At the PBEsol on rescaled r2SCAN geometries level, brittle cleavage on a (110) plane containing an interstitial hydrogen layer in Cu [Fm-3m] (1 H per 4 primitive in-plane unit cells (planar density 2.77 × 10¹⁴ cm⁻²), electrically neutral cell, fracture plane between layers initially 1.26 Å apart) shows a change in the relaxed work of separation per H atom (its segregation energy from the crystal to the new surface, negative if it embrittles) of -0.55 eV and a relative change in the relaxed work of separation (from the pure crystal's) of -6.4 %. According to RPBE on rescaled PBEsol geometries, brittle cleavage on a (0001) plane containing an interstitial hydrogen layer in Co [P6_3/mmc] (38.25 H atoms/nm² (2 per primitive in-plane cell), charge-neutral supercell, cleaved between atomic layers 1.98 Å apart) has a change in the relaxed work of separation per H atom (its segregation energy from the crystal to the new surface, negative if it embrittles) of -0.59 eV and a relative change in the relaxed work of separation (from the pure crystal's) of -90.5 %. At the r2SCAN level, brittle cleavage on a (111) plane containing an interstitial hydrogen layer in Al [Fm-3m] (1 H per 2 primitive in-plane unit cells (planar density 7.26 × 10¹⁴ cm⁻²), electrically neutral cell, fracture plane between layers initially 2.30 Å apart) shows a change in the relaxed work of separation per H atom (its segregation energy from the crystal to the new surface, negative if it embrittles) of -0.62 eV and a relative change in the relaxed work of separation (from the pure crystal's) of -38.3 %. According to r2SCAN+rVV10 on r2SCAN geometries, brittle cleavage on a (10-10) plane containing an interstitial hydrogen layer in AlN [P6_3mc] (wurtzite, 6.47 H atoms/nm² (1 per primitive surface cell), charge-neutral supercell, cleaved across an interlayer spacing of 1.79 Å, both faces terminated by Al and N) (remark: not checked against measurements; may depend on the slab's thickness) has a change in the relaxed work of separation per H atom (its segregation energy from the crystal to the new surface, negative if it embrittles) of -3.07 eV, a relative change in the relaxed work of separation (from the pure crystal's) of -60.8 % and a relaxed work of separation (both faces together) of 2.06 J/m².